First-principles data

Task: estimate the HISS result for oxygen vacancy with incorporated nitrogen near the interface between amorphous HfO2 and the amorphous In3GaZn2O8 beneath it (z = 0.0 Å into amorphous HfO2, with z = 0 at interface 2) (remark: one site in one model; shallow levels aren't counted; a nearby site is lower; a lower state of another sort isn't counted; includes a wider rearrangement of the stack; a more oxidized form may be more stable).
Answer: stable defect charge at E_F − E_V = 0, with E_V that of a-In3GaZn2O8 5 e